Q: What does PBEsol, harmonic give for Li3Sc3Ge2As (space group P-62m) (element: As)?
A: The lowest optical phonon at Γ (negative if imaginary) by PBEsol is 117 cm⁻¹, the highest phonon at Γ without the LO shift by PBEsol is 476 cm⁻¹, the lowest phonon among the waves that double the cell (negative if imaginary) by PBEsol is 52 cm⁻¹, the most imaginary phonon (negative, or 0 if there is none) by PBEsol is 0 cm⁻¹, the top of the phonon spectrum by PBEsol is 481 cm⁻¹ and the mean phonon frequency by PBEsol is 240 cm⁻¹.

Q: What does GGA-PBEsol give for AcNi (space group P63/mmc, hexagonal)?
A: The volume is 27 Å³ per atom.

Q: What does r2SCAN with independent particles and HSE06's gap give for CsInF2 (space group C2/c, monoclinic)?
A: The electronic permittivity by independent particles is 3.42, the Abbe number is 10.1, the spread of the onset of absorption between polarisations is 0.55 eV and the absorption coefficient at 589 nm is 0.00 per μm.

Q: What does r2SCAN+D4 give for AgBr2 (space group C2/m, monoclinic)?
A: The computed band gap is 0.0 eV.